| Crystal | Space group | System | Theory | Result |
|---|---|---|---|---|
| TaRuCoGa | #216 | - | PBEsol | density of states within about 0.4 eV of the Fermi energy 0.608 states/eV per atom; DOS spin polarization near EF 37.12 %; largest on-site spin moment 0.805 μB |
| Sr2Pt3AuSi4 | #115 | substitutional gallium impurity at the gold site (Ga_Au), 1 in 4 | N12 | density of states within about 0.4 eV of the Fermi energy 0.398 states/eV per atom |
| Fe5CoRh2 | I4/mmm | - | LDA | density of states within about 0.4 eV of the Fermi energy 0.963 states/eV per atom; DOS spin polarization near EF -39.92 %; isotropic shear modulus μ (Hill approximation) 98.58 GPa; E_Hill 258.8 GPa; frequency of the highest optical mode at Γ in the computed cell 335.0 cm⁻¹; largest on-site spin moment 2.819 μB |
| Hf2Zn3In | #69 | neutral indium-on-hafnium antisite defect (In_Hf) (next to 2 Hf, 2 In and 10 Zn), 36-atom cell | vdW-DF3-opt2 | density of states within about 0.4 eV of the Fermi energy 0.461 states/eV per atom |
| Ca2Ir3O8 | #166 | substitutional silver impurity at the calcium site (Ag_Ca), 1 in 4 | PBEsol | density of states within about 0.4 eV of the Fermi energy 0.610 states/eV per atom |
| Zr2Co | #140 | substitutional hafnium impurity at the zirconium site (Hf_Zr), 1 in 16 | vdW-DF3-opt1 | density of states within about 0.4 eV of the Fermi energy 1.133 states/eV per atom |
| WPt2 | Immm | Si substituting for W, 1 in 9 | HSE06 | density of states within about 0.4 eV of the Fermi energy 0.384 states/eV per atom |
| Nb2Mo2S7Se | P3m1 | Cl substituting for S (site 1 of 7), 1 in 21 | r2SCAN+D3(BJ) | density of states within about 0.4 eV of the Fermi energy 0.332 states/eV per atom |
| Ruddlesden–Popper Sr3V2O7 | - | - | BEEF-vdW | density of states within about 0.4 eV of the Fermi energy 0.330 states/eV per atom |
| alpha′-Ag3In | - | substitutional strontium impurity at the silver site (Sr_Ag), 1 in 24 | r2SCAN-L | density of states within about 0.4 eV of the Fermi energy 0.340 states/eV per atom |
| MoCo5 | R-3c | neutral Mo vacancy, 36-atom cell | r2SCAN+rVV10 | density of states within about 0.4 eV of the Fermi energy 0.980 states/eV per atom; DOS spin polarization near EF -48.27 %; total magnetic moment per cell 46.12 μB; largest on-site spin moment 1.951 μB |
| Zr3O | #167 | substitutional sodium impurity at the zirconium site (Na_Zr), 1 in 24 | HISS | density of states within about 0.4 eV of the Fermi energy 0.369 states/eV per atom |
| NbW3Ni4Ge4 | #6 | - | PBEsol | density of states within about 0.4 eV of the Fermi energy 0.480 states/eV per atom; energy relative to the composition-weighted average of NbNiGe and WNiGe in their Pnma forms -8.141 meV/atom |
| Zr4GaSb | #124 | substitutional aluminum impurity at the gallium site (Al_Ga), 1 in 4 | r2SCAN | density of states within about 0.4 eV of the Fermi energy 0.638 states/eV per atom |
| Sc3Cu6Ga5 | #12 | - | PBEsol | density of states within about 0.4 eV of the Fermi energy 0.501 states/eV per atom |
| Ni2In3 | #164 | substitutional yttrium impurity at the indium site (Y_In) (6-fold site), 16.7% Y | r2SCAN | density of states within about 0.4 eV of the Fermi energy 0.384 states/eV per atom |
| Re3PtFe4 | #42 | - | HSE06 | density of states within about 0.4 eV of the Fermi energy 0.605 states/eV per atom |
| Co3Cu2Al8 | Cmmm | - | HISS | density of states within about 0.4 eV of the Fermi energy 0.222 states/eV per atom |
| BaCa2Mg | C2/m | La substituting for Ba, 1 in 8 | HSE06 | density of states within about 0.4 eV of the Fermi energy 0.897 states/eV per atom |
| SrMg2Ag2Sn2 | #166 | - | PBEsol | density of states within about 0.4 eV of the Fermi energy 0.258 states/eV per atom |
| Co5Al4Ge | P4/mmm | Au substituting for Co (site 2 of 3), 1 in 20 | PBEsol | density of states within about 0.4 eV of the Fermi energy 0.535 states/eV per atom; DOS spin polarization near EF 11.04 %; total magnetic moment per cell 6.813 μB; largest on-site spin moment 0.645 μB |
| MoMn2Si | #12 | - | HSE06 | density of states within about 0.4 eV of the Fermi energy 0.161 states/eV per atom; isotropic shear modulus μ (Hill approximation) 169.6 GPa; E_Hill 424.4 GPa; stiffness matrix element C11 486.3 GPa; stiffness matrix element C12 203.1 GPa; stiffness matrix element C13 160.8 GPa |
| TaNb3VN5 | Amm2 | - | PBEsol | density of states within about 0.4 eV of the Fermi energy 0.172 states/eV per atom |
| FeInGaO4 | #74 | - | PBEsol | density of states within about 0.4 eV of the Fermi energy 0.347 states/eV per atom; DOS spin polarization near EF -94.95 %; largest on-site spin moment 3.506 μB |